| Compound | Symmetry | Theory | Result | expt. |
|---|---|---|---|---|
| orthorhombic CuRbSb₂Se₄ | Cmcm | r²SCAN+rVV10 | computed direct gap Eg^dir 0.15 eV | - |
| orthorhombic BeY₂O₄ | Pnma | hybrid DFT (HSE06) | computed direct gap Eg^dir 5.41 eV | - |
| orthorhombic NiMn₂O₄ (nickel manganite) | Fdd2 | r²SCAN+U | computed direct gap Eg^dir 1.57 eV | - |
| TlFeCrF6 | P42/mmc | r²SCAN+U | computed direct gap Eg^dir 2.73 eV | - |
| trigonal ReRuCl₆ | P-31m | DFT (r2SCAN) | computed direct gap Eg^dir 0.64 eV | - |
| fluorite-type magnesium fluoride | Fm-3m | r²SCAN0 | computed direct gap Eg^dir 10.91 eV; crystallographic density Dx 3.55 g/cc; energy above the convex hull of competing phases 162 meV/atom | MgF2 (P42/mnm): optical gap 11.8 eV (single crystal, approximate one-photon absorption edge), density 3.18 g/cm³ (Irtran-1) |
| rhombohedral Au₃K₂CsAs₂ | R-3m | hybrid DFT (HSE06) | computed direct gap Eg^dir 1.72 eV | - |
| tetragonal zircon bismuth vanadate | I4₁/amd | hybrid DFT (HSE06) | computed direct gap Eg^dir 3.75 eV | - |
| monoclinic CoO(OH)·H₂O | Cm | r²SCAN+rVV10 | computed direct gap Eg^dir 2.16 eV | - |
| rhombohedral LaRb₃Br₆ | R3 | r²SCAN0 | computed direct gap Eg^dir 6.85 eV; crystallographic density Dx 3.32 g/cc; energy above the convex hull of competing phases 39 meV/atom | - |
| Ba2CuO2Cl2 | P21/m | r²SCAN+rVV10 | computed direct gap Eg^dir 1.24 eV | - |
| orthorhombic NbRbB₂O₆ | Pmn2₁ | r²SCAN+rVV10 | computed direct gap Eg^dir 3.98 eV | - |